DFT results

r2SCAN+rVV10 predicts that a neutral Ga-on-As antisite (site 5 of 7) in AlAs7Ga7Sb (space group #160) (simulation box of 48 atoms) (remark: doubtful: the moment doesn't fit the electron count, so bands are partly filled on this k-mesh) has a calculated highest occupied to lowest unoccupied eigenvalue gap of 0.000 eV.
DD-r2SCANH gives Cd3Cl8K3O (space group #1) (small pair separation) a calculated highest occupied to lowest unoccupied eigenvalue gap of 3.797 eV, a total magnetization of the cell of 2 Bohr magnetons and a largest local spin magnetic moment μ_spin of 1.016 Bohr magnetons.
HSE06 hybrid DFT predicts that Ge substituting for N in SiC2N4 (space group Pn-3m) (1 in 16) has a calculated highest occupied to lowest unoccupied eigenvalue gap of 0.805 eV, a total magnetization of the cell of 1 Bohr magnetons and a largest local spin magnetic moment μ_spin of 0.330 Bohr magnetons.
DFT-LDA predicts that Ti3InN (space group Pm-3m) has a calculated highest occupied to lowest unoccupied eigenvalue gap of 0.000 eV.
DFT-LDA gives Cd10Hg2SbSe11 (space group #146) a calculated highest occupied to lowest unoccupied eigenvalue gap of 0.000 eV.
HSE06 hybrid DFT gives the neutral O vacancy (next to 1 Al, 1 Mn and 1 W) in Al2MnO8W (space group #65) (simulation box of 48 atoms) a calculated highest occupied to lowest unoccupied eigenvalue gap of 1.425 eV, a total magnetization of the cell of 12 Bohr magnetons and a largest local spin magnetic moment μ_spin of 3.671 Bohr magnetons.
HSE06 hybrid DFT gives Sc incorporated on the Sr sublattice in tetragonal double perovskite O6Sr2WZn (site fraction 1/6) a calculated highest occupied to lowest unoccupied eigenvalue gap of 0.000 eV, a total magnetization of the cell of 1 Bohr magnetons and a largest local spin magnetic moment μ_spin of 0.222 Bohr magnetons.
GGA-PBEsol gives ordered Sn0.0625Ge0.1875Si0.75 (space group #8) a calculated highest occupied to lowest unoccupied eigenvalue gap of 0.000 eV.